- MgMo2Se4 in Fd-3m, #227: DFT (LDA) (remark: not the ground state) electronic density of states near the Fermi level (within about 0.4 eV) 0.582 states/eV per atom, spin polarization P close to the Fermi level 18.94 %, largest atomic spin magnetic moment 2.300 μ_B
- CaRu2GeP in I4mm: DFT-PBEsol product of resistivity and electron mean free path in the ab plane 17.18 10⁻¹⁶ Ω m², ρ_0λ along c 11.44 10⁻¹⁶ Ω m², ν_H 0.260, polycrystalline longitudinal sound velocity 5.726 km s⁻¹, polycrystalline shear wave velocity 3.261 km s⁻¹, Debye temperature Θ_D from the average sound velocity 423.0 K
- LaVO4 in I41/a, started as I41/a: DFT-PBEsol calculated direct gap E_g,dir 3.142 eV
- Ti2ZnSn in I-4m2, #119: PET-OMat-S (machine-learned potential) ΔE_f -0.23 eV atom⁻¹
- copper aluminum ditelluride in Pm, #6, at 1 GPa: r²SCAN+D3(BJ) lowest Γ-point phonon frequency excluding acoustic modes (imaginary reported as negative) 25.62 cm-1
- Hf3VN in Pm-3m, #221, same cell size and shape as Hf3TiN: DFT-HSE06 electronic density of states near the Fermi level (within about 0.2 eV) 0.456 states/eV per atom, spin polarization P close to the Fermi level 0.97 %, largest atomic spin magnetic moment 2.404 μ_B
- InGaAl2N4 in R-3m, #166, -2% [0001] uniaxial strain: DFT-r2SCAN lowest Γ-point phonon frequency excluding acoustic modes (imaginary reported as negative) 126.1 cm-1, orientation-averaged phonon thermal conductivity at 300 K 12.58 W/m-K, 300 K lattice thermal conductivity (LTC) transverse to the c axis 13.56 W/m-K, κ_ph ∥ c at 300 K 10.61 W/m-K, orientation-averaged phonon thermal conductivity at 300 K for isotopically pure material 12.62 W/m-K
- AgPS3 in Immm, #71: DFT-HSE06 calculated band gap E_g 1.97 eV
- NbPtAl2 in P4/mmm, #123, -1.5% [001] uniaxial strain: SevenNet-l3i5 (machine-learned potential) atomic volume 15.7 Å3/atom
- ordered GaP0.2Sb0.8 in R3m, #160: DFT-PBEsol electronic density of states near the Fermi level (within about 0.2 eV) 0.038 states/eV per atom, Hill-averaged shear modulus G_H 32.40 GPa, Young's modulus E in the Hill approximation 81.41 GPa, elastic stiffness constant C11 102.1 GPa, elastic stiffness constant C12 35.17 GPa, elastic stiffness constant C13 28.13 GPa
- Zr3MoPt2Si3 in Amm2, #38: PET-OMat-S (machine-learned potential) ΔE_f -0.99 eV atom⁻¹
- Cd4MgS4Se in R3m, #160, +0.8% (11-20) biaxial strain: DFT-PBEsol lowest Γ-point phonon frequency excluding acoustic modes (imaginary reported as negative) 28.60 cm-1
- NaScH4 in Cmcm, #63: r²SCAN+D3(BJ) (remark: without LO-TO splitting) highest Γ-point phonon frequency 1513 cm-1
- VPd in P4/mmm, #123: DFT-PBEsol elastic stiffness constant C13 154.8 GPa, elastic stiffness constant C33 358.1 GPa, elastic stiffness constant C44 135.9 GPa, Drude ħω_p (rms average over x, y and z) 5.641 eV, Drude plasma frequency for light polarized in the basal plane 5.659 eV, intraband plasma frequency ω_p (E ∥ c) 5.604 eV
- HfMoN in P4/nmm, #129: PET-MAD-S 1.6 (machine-learned potential) B_0 236 GPa
- WAl5 in R32, #155, uniaxial strain ∥ [1-100]: +3.6%, transverse dimensions constant: PET-MAD-S 1.6 (machine-learned potential) (remark: without LO-TO splitting) highest Γ-point phonon frequency 378 cm-1